Formula, Space group, System, Functional, Remark, Result
AgZnSH, R3̄m, -, r2SCAN meta-GGA, -, mean electron effective mass 0.60 electron masses
CaLa₂SiO₆, R3̄, -, MACE-MPA-0 (machine-learned potential), -, elastic constant C44 43.01 GPa; Poisson's ratio (Hill average) 0.341; longitudinal speed of sound in a polycrystal 5.960 km/s; transverse speed of sound in a polycrystal 2.930 km/s; elastic Debye temperature 421.2 K
SrPt2Ga3, P6/mmm, -, SevenNet-l3i5 (machine-learned potential), -, lowest optical phonon at the zone centre (negative if imaginary) 30.46 cm⁻¹
Ga₄NP₂Sb, P3m1, "under uniaxial strain of +2% in the [11̄00] direction, other dimensions fixed", DFT (PBEsol), without LO-TO splitting, highest zone-center phonon frequency 583 cm⁻¹
BaRuAsO₆, P312, -, PBEsol+U, not the ground state, density of states within about 0.2 eV of the Fermi level 0.344 states/eV per atom; spin polarisation near the Fermi level 60.37 %; largest spin moment on one atom 1.734 μB
Al3GaSb3P, R3m, -, TASK, -, mean electron effective mass 0.16 electron masses
ZnGePAs, Cc, -, r2SCAN meta-GGA, doubtful, mean electron effective mass 0.22 electron masses
BaCa₅Sr₂Ta₄O₁₈, P6̄, -, MACE-MPA-0 (machine-learned potential), doubtful: the cell and its end members may not have kept one structure, energy of mixing from Ba3SrTa2O9 and Ca3SrTa2O9 in the P63/m structure -1.887 meV/atom
LaY₂O₄I, P4/mmm, -, HSE06 hybrid DFT, -, calculated smallest direct gap 3.407 eV; elastic constant C11 175.8 GPa; elastic constant C12 57.57 GPa; elastic constant C13 18.19 GPa; elastic constant C33 73.84 GPa; elastic constant C44 -2.44 GPa
Sn₂GeSi₉, P3m1, -, DFT-LDA, -, density of states within about 0.4 eV of the Fermi level 0.111 states/eV per atom
MgGe₂O₅, Cmcm, -, r2SCAN meta-GGA, -, volume 10.6 Å³ per atom
RuPtCuAl₃, Amm2, -, DFT (PBEsol), -, formation energy -0.52 eV per atom